First-principles data

ring fragment cyclo[CH(SiH)CHCHCHCH] bound to the Si-terminated (111) surface of C54-type TiSi2 / rev-vdW-DF2 / nearest-neighbor distance from adsorbate Si to surface Si 2.48 Å / shortest adsorbate-to-substrate Si–Ti bond distance 2.51 Å / adsorbate Si–H bond length 1.51 Å / adsorbate Si–C bond length 1.99 Å / largest C-C bond length inside the adsorbate 1.48 Å
single Co atom adsorbed on suspended single-layer black phosphorus / rev-vdW-DF2 (remark: the same atoms are lower as another defect; not checked against measurements) / binding energy of the free neutral atom to the sheet (positive if bound) 3.69 eV
tetragonal Hf0.5Zr0.5O2 (P42/nmc) with cation sites 3.12% occupied by Ge and O sites 1.56% vacant, uncompensated, zero pressure, one Zr16Hf15GeO63 SQS / r²SCAN+rVV10 (remark: the tetragonal cell is distorted, and is tetragonal only on average) / average AIM (Bader) charge of Ge 1.35 e / average AIM (Bader) charge of Hf 2.73 e / average AIM (Bader) charge of Zr 2.69 e / average AIM (Bader) charge of O -1.36 e
cobalt monoaluminide (CoAl) [No. 221], Co randomly substituted for Al, 11.8 per 100 lattice sites, i.e. 24% of the Al sublattice, ferromagnetic initialization / PBEsol / mean absolute local magnetic moment 0.46 Bohr magnetons / largest absolute magnetic moment on any atom 1.77 Bohr magnetons
W [Im-3m], averaged over orientations, single crystal with fully diffuse surfaces / RPBE + a Boltzmann size-effect model (remark: not checked against measurements) / 295 K resistivity of a square nanowire, 5 nm × 5 nm cross-section 22.7 micro-ohm cm / 295 K resistivity of a square nanowire, 10 nm × 10 nm cross-section 14.1 micro-ohm cm / 295 K resistivity of a square nanowire, 20 nm × 20 nm cross-section 9.75 micro-ohm cm / 295 K resistivity of a square nanowire, 50 nm × 50 nm cross-section 7.13 micro-ohm cm
reaction Cu(dmap)2* → Cu(CH3N(CH3)CH2C(CH3)O)(dmap)* + H* on Al-terminated θ-CuAl2(001) precovered with 5.5 CH3 per nm², 1.83 nm² cell, dmap: 1-dimethylamino-2-propoxide / rev-vdW-DF2 (remark: this method missed its lab check on clean surfaces' barriers; the surface itself rearranges; the layer rearranges into a higher form than its reference, and a lower one may exist; it binds differently on the clean surface) / TS energy shift, covered minus clean surface, gas-referenced 1.63 eV
gaseous BMe2(OH), name: hydroxydimethylborane / PBE0-D3(BJ)//ωB97X-D3(BJ) (remark: not checked against measurements) / ionization energy without geometry relaxation 10.62 eV / adiabatic ionization energy 9.73 eV
H_i in a-In-Zn-O (In:Zn = 1:5), mean of the samples / HSE06 (relaxed in HSE06) + transition-state theory with r²SCAN prefactors (remark: a learned potential made the glass; the activation energy is too high, to judge by measurements) / log₁₀ D_q (cm² s⁻¹), q = +1, at 100 °C -16.7 / log₁₀ D_q (cm² s⁻¹), q = +1, at 200 °C -13.5 / log₁₀ D_q (cm² s⁻¹), q = +1, at 300 °C -11.4 / log₁₀ D_q (cm² s⁻¹), q = +1, at 400 °C -9.9
SiMe3Cl adsorbed on hydroxylated monoclinic HfO2(-111), with 2.3 terminal OH and 2.3 bridging OH per nm², coverage 0.76 per nm², reacted: split into SiC3H9 (on O) and Cl (on Hf), 1 Si-Cl bond opened / r²SCAN+rVV10 (remark: not checked against measurements; other products may be lower) / E_ads for reactive adsorption from the gas phase (negative if exothermic) -1.88 eV
interstitial N at the coincidence interface of tetragonal MoSi2(110) with Ru(0001), 1.24 nm² of interface per solute atom, supercell with 7:19 surface cells, rotation angle 4.2°, in-plane strains in Ru of 1.6% and 1.3% / r2SCAN (remark: not checked against measurements; an idealized interface, with no sites tried inside the Ru) / ground-state-site segregation energy from an interstitial site in bulk MoSi2 (negative if energetically favourable) -2.54 eV
α-quartz SiO2 [P3221], interstitial F next to interstitial H, net spin 1 μB at charge +1 and 0 μB at charge 0, in a metastable form at charge 0 / DD-r²SCAN (remark: such barriers missed their lab check, and real ones can be far lower) / E_b (Marcus), hole capture, q = 0 0.00 eV
bare Ru(0001), reaction Hf(NEtMe)4 → Hf(NEtMe)3* + NEtMe* (Hf(NEtMe)4 = tetrakis(ethylmethylamido)hafnium) at a full inhibitor layer of ethanol (bound by EtOH → C2H5O* + ½ H2; 5.7 per nm²), less one molecule per cell,, 1.57 nm² cell, gas at 10 Pa / transition-state theory on rev-vdW-DF2//r²SCAN+rVV10 (remark: not checked against measurements; from a constrained structure, not a true saddle; the inhibitors move aside, over an unknown barrier; with estimated vibrations) / log10 of the surface reaction rate constant relative to the adsorbed state, k in s⁻¹, T = 250 °C -0.7
gaseous SiMe3I, name: iodotrimethylsilane / CCSD(T)//ωB97X-D3(BJ) (remark: not checked against measurements) / ionization energy without geometry relaxation 9.21 eV / adiabatic ionization energy 8.88 eV
amorphous oxide of Ga and Zn in the atomic ratio 1:1, O vacancy (charge +1; the missing O was bonded to 2 Ga and 2 Zn; nearest metals Ga at 1.9 Å, Zn at 1.9 Å, Zn at 2.5 Å, Zn at 3.0 Å and Ga at 3.1 Å) / HSE06 on r²SCAN geometries (remark: not checked against measurements; a learned potential made the glass; this form is never the stable one in HSE06) / square root of the second central moment of the full EPR spectrum due to In, Ga and H hyperfine interactions 40.4 mT / RMS field spread σ_B of the whole In, Ga and H EPR hyperfine pattern about its center of gravity (largest single-nucleus contribution excluded) 6.6 mT / spin participation ratio (as a fraction of a cell of about 160 atoms) 0.051
glassy Ga2O3, Ga atom (neighbours O at 1.91, 1.92, 1.94, 2.04 and 2.10 Å; nearest metal Ga at 2.98 Å; 4.47 Å from the defect) at an O vacancy (charge +1; the missing O was bonded to 3 Ga; nearest metals Ga at 1.7 Å, Ga at 2.0 Å, Ga at 2.8 Å, Ga at 3.1 Å and Ga at 3.4 Å) / LAK on r²SCAN geometries (remark: not checked against measurements; a learned potential made the glass; it may ionize in a larger cell; the isotropic part lacks core polarization; this form is never the stable one in HSE06) / isotropic hyperfine parameter for ⁶⁹Ga 452 MHz / smallest-magnitude principal value of the ⁶⁹Ga hyperfine tensor 442 MHz / intermediate-magnitude principal value of the ⁶⁹Ga hyperfine tensor 442 MHz / ⁶⁹Ga hyperfine principal value (largest in magnitude) 470 MHz
CdZrO3 in its ilmenite form, R-3 structure at its equilibrium lattice parameters / r²SCAN+rVV10 (remark: not checked against measurements; the ilmenite-type cell's phonons weren't tested) / mean Cd–X distance (X = bonded atom) 2.312 Å / CN_eff(Cd) 5.7 / mean Zr–X distance (X = bonded atom) 2.099 Å / CN_eff(Zr) 5.8
a-InGaZnO4 (cooling rate 270 K/ps), O atom (bonded to 2 In and 1 Ga at 1.80 to 2.19 Å), defect-free quenched configuration #5 / r²SCAN with semicore states (remark: such values missed their lab check; a learned potential made the glass) / ¹⁷O quadrupolar coupling constant C_Q 4.11 MHz
Si substituting for Sc at the Al3Sc(111)/Ti-terminated TiN(111) coincidence interface, interfacial solute density of one atom per 0.87 nm², 1:4 surface cells in coincidence at 0°, TiN side strained by -3.4% and -3.4% / RPBE (remark: the same calculation in r2SCAN missed its lab check; an idealized interface, with no sites tried inside the TiN; the conductor would break within itself first) / Δ(2γ_int) per solute atom in the Rice-Wang model, solute on the Al3Sc fracture surface (negative = embrittling) 0.89 eV
InGaZnO4 (R3m) with [Sb_Zn] = 7.7×10²⁰ cm⁻³ (6.25% of all Zn sites), Ga/Zn layer-ordered crystal, periodic neutral dopants on C_s sites, pristine r2SCAN cell, no SOC / r2SCAN (remark: not checked against measurements; the Fermi level is uncertain) / E_F − E_CBM 0.674 eV
CH3O(a) → CH3(a) + O(a) on IrAl(110)-Al/Ir / rev-vdW-DF2 (remark: this method missed its lab check) / energy barrier for the surface reaction from the adsorbed initial state 1.52 eV
freestanding (110)-oriented monoclinic ZrO2 (P21/c) thin film with a thickness of 8 cation layers, 1 HF(ads) per side per cell, cell area 39 Å² / r²SCAN+rVV10 (remark: not checked against measurements) / cation interlayer relaxation Δd_1,2 vs. bulk (counted from the surface inward, top and bottom averaged) -7.5 % / cation interlayer relaxation Δd_2,3 vs. bulk (counted from the surface inward, top and bottom averaged) 3.3 % / cation interlayer relaxation Δd_3,4 vs. bulk (counted from the surface inward, top and bottom averaged) -2.1 % / cation interlayer relaxation Δd_4,5 vs. bulk (counted from the surface inward, top and bottom averaged) 1.4 %
an N dangling bond (backed by two Si and one Al) near the interface of Si3N4 on the polar faces of Al0.25Ga0.75N, 1.2 Å into the amorphous Si3N4 from interface 1, the metal face, (0001), of Al0.25Ga0.75N against Si3N4, total charge +1, reaction: N-H + H on an anion → bare N + H2 / r2SCAN (remark: one path at one site in one model; an end point may not be fully relaxed; the end is hardly a minimum; more than one step, with one saddle converged; a lower spin state wasn't relaxed; no saddle lies above both ends; only H's modes are counted, with one too many at the saddle; not checked against measurements) / change in forward barrier height due to zero-point energy, for hydrogen -0.227 eV / zero-point energy contribution to the forward reaction barrier for deuterium -0.160 eV / ZPE(transition state) − ZPE(final state) for hydrogen -0.039 eV / ZPE correction to the reverse activation energy (D) -0.027 eV / ZPE correction to ΔE_rxn with ordinary hydrogen (protium) -0.188 eV / zero-point energy contribution to ΔE of reaction, with deuterium -0.133 eV
amorphous InGaZnO_x (In/Ga/Zn molar ratio 1/1/2), O atom (bonded to 2 In and 2 Zn; to 1 In and 2 Zn without the defect; 3.28 Å from the defect) at an O vacancy (charge +2; the missing O was bonded to 1 In, 1 Ga and 2 Zn; nearest metals Zn at 1.8 Å, In at 2.3 Å, Zn at 2.5 Å, Zn at 3.0 Å and Ga at 3.1 Å) / LAK on r²SCAN geometries (remark: such values missed their lab check; a learned potential made the glass; includes a lasting rearrangement of the glass) / ¹⁷O quadrupolar coupling constant C_Q 1.83 MHz
P21/c Hf0.5Zr0.5O2 with 3.12% of the cations replaced by Co, charge-balanced by O vacancies at 1.56% site concentration, zero pressure, one Zr16Hf15CoO63 SQS / r²SCAN+rVV10 / average dynamical charge of Co, Born (transverse) 2.23 e / average dynamical charge of Hf, Born (transverse) 5.17 e / average dynamical charge of Zr, Born (transverse) 5.23 e / average dynamical charge of O, Born (transverse) -2.60 e
O at an interstitial site of the asymmetric (1 -5 5)/(-7 -1 1) grain boundary (Σ17, 61.9°) in fluorite CoSi2, site ranked 1 of 77 by stability with a machine-learned interatomic potential (1 = most stable), 0.99 solute atoms/nm² / r2SCAN (remark: may depend on the cell's size) / shortest O–Si interatomic distance 1.73 Å / Voronoi volume of the oxygen solute atom 12.4 Å^3
bare β-Si3N4(0001), C atom (in C3H9Si; bonded to 3 H and Si; C-Si 1.87 Å) of the adsorbed product of the step SiMe3(NMe2) → SiMe3* + NMe2*, coverage 0.67 per nm² / r²SCAN ΔSCF on r²SCAN+rVV10 geometries (remark: not checked against measurements; the surface is metastable, as it has a lower form; the product may have lower forms) / C 1s core-level shift relative to C bonded to 3 H and one Si in gas-phase SiMe3(NMe2) 0.07 eV / initial-state contribution to the C 1s core-level shift relative to C bonded to 3 H and Si in gas-phase SiMe3(NMe2) 1.24 eV / C 1s binding energy shift due to final-state screening (reference: carbon attached to 3 H and one Si in an isolated SiMe3(NMe2) molecule) -1.17 eV
the reaction CHCHCHCHCH* + O* → CHCHCHCHC* + OH* on Co(0001) / RPBE//rev-vdW-DF2 (remark: not checked against measurements) / ΔE_r (each adsorbed species calculated separately) 0.07 eV
Pt(111) with a terrace Cl density of 5.6 per nm², etch step *PtCl2 + *Cl → PtCl3(g) (the Pt is an adatom, and takes Cl from the terrace), surface unit cell of 1.07 nm² / RPBE//r²SCAN+rVV10 (remark: not checked against measurements; its electronic state is in doubt; the open-shell product is less sure) / ΔE_rxn including desorption of the products 1.45 eV / desorption energy of the product molecule 1.80 eV / energy cost of releasing the gaseous product from its lowest adsorbed form found 1.99 eV
Cu2O(100) with 5.6 bridging OH per nm² (a model of copper's native oxide), bis(ethylcyclopentadienyl)ruthenium adsorbed on a full inhibitor layer of (dimethylamino)trimethylsilane (bound by SiMe3(NMe2) + H* → SiC3H9* + C2H7N; 2.8 per nm²), 1.43 nm² cell, gas at 10 Pa / transition-state theory on rev-vdW-DF2//r²SCAN+rVV10 (remark: not checked against measurements; with estimated vibrations) / log10 of the equilibrium fractional coverage by the intact molecule at 250 °C, ignoring reactions -9.1
Ru-doped Ta(110) (one substitutional Ru in the topmost layer) / rev-vdW-DF2 / height of Ru relative to the top atomic plane of the clean surface -0.20 Å / Ru displacement from the ideal lattice site 0.20 Å / closest ruthenium–tantalum contact distance 2.60 Å / q_Bader(Ru) -1.13 e / Δr_max (host atoms) 0.07 Å
amorphous oxide of Ga and Zn in the atomic ratio 1:5, O atom (bonded to 4 Zn; 2.88 Å from the defect) at interstitial H (charge +1; as a hydroxyl; nearest metals Zn at 2.3 Å, Zn at 2.4 Å, Zn at 2.5 Å, Zn at 2.7 Å and Zn at 2.7 Å) / LAK on r²SCAN geometries (remark: such values missed their lab check; a learned potential made the glass; includes a lasting rearrangement of the glass) / ¹⁷O quadrupolar coupling constant C_Q 1.61 MHz
aqueous conversion of [Fe(C2H5NO2)(OH)(H2O)4]²⁺ (octahedral, sextet, ligand bound by 1 carboxyl O, protonated at amine N) to [Fe(C2H5NO2)(OH)(H2O)3]²⁺ (octahedral, sextet, ligand bound by 2 carboxyl O, protonated at amine N), balanced by liquid water; ligand, in any protonation state: glycinate / PBE0-D3(BJ)/SMD//B3LYP-D4 with no outer waters (remark: not checked against measurements) / standard Gibbs energy change (ΔG°, 25 °C) 14.1 kJ mol⁻¹